Calculated properties

formula, space group, case, method, remark, result
Au3Cu5Sn8, P-3m1, "Cu_Au× defect (site 1 of 2), 48-atom cell, chemical potentials of the pure elements", DFT (r2SCAN), -, formation energy 0.5 eV
La2Pd3ZnSn4, C222, "Ge_Sn defect (site 1 of 3), 1 out of 12", hybrid DFT (HSE06), -, density of states within about 0.4 eV of the Fermi level 0.351 states/eV per atom
AgAlSnSe4, Imma, -, SevenNet-0 (machine-learned potential), -, volume 25 Å³ per atom
HfTiSi2O8, C222, "neutral Hf vacancy, 48-atom cell", DFT-LDA, -, net spin moment of the cell 4 μB; largest spin moment on one atom 0.709 μB
Ba4MgIn, P4/mmm, "(1 1 0)-oriented surface, film thickness 9.0 Å", HSEsol+SOC, -, work function 2.6 eV
iron disilicide, P4/mmm, -, EV93, -, density of states within about 0.4 eV of the Fermi level 0.398 states/eV per atom
Mn2Ga2Si, P-3m1, -, DFT (PBEsol), -, volume 14 Å³ per atom
PtAuBi6, C2/m, "V_Au× defect, 32-atom cell, chemical potentials of the pure elements", optB88-vdW, doubtful: it includes the strain energy of another functional's geometry, formation energy -0.1 eV